a free-standing (111) film of 5 cation layers cut from polar orthorhombic (Pca21) Hf0.5Zr0.5O2 (polar axis c, Hf and Zr in alternate planes, at -1.5% biaxial strain, bare) was studied in one-shot HSE06 on r²SCAN+rVV10 orbitals and geometries (remark: not checked against measurements; includes the effect of the field from its faces' net charge), where its slab excess energy over the equally strained bulk, divided by the combined area of both faces equals 1.230 J m-2 and its excess energy over the strain-free bulk monoclinic polymorph (P21/c) equals 423.2 meV per cation. Within one-shot HSE06 on r²SCAN+rVV10 orbitals and geometries, a nonpolar o-phase (Pbcn) ZrO2 (100) film with 4 layers of metal ions and vacuum on both sides (hkl relative to a 5.0 Å × 5.6 Å × 5.2 Å cell, unpassivated) (remark: not checked against measurements; the Pbcn crystal isn't quite a minimum; the film left that phase as it relaxed, and what it became depends on the search) is found to have a surface excess energy per unit area relative to the parent crystal, averaged over both sides of 1.497 J m-2 and a total energy relative to the bulk m-phase (P21/c) of 788.6 meV per cation. Within r²SCAN on r²SCAN+rVV10 geometries, a free-standing (011) film of 8 cation layers cut from polar orthorhombic (Pca21) HfO2 (polar axis c, with 2 H2O taken up on each face per 37 Å² cell) (remark: not checked against measurements; includes the effect of the field from its faces' net charge) is found to have a slab energy in excess of the bulk crystal and free H2O at 0 K, divided by the total area of both surfaces of 0.406 J m-2 and a total energy referenced to the bulk monoclinic (P21/c) crystal and isolated H2O molecules at T = 0 K of 179.3 meV per cation.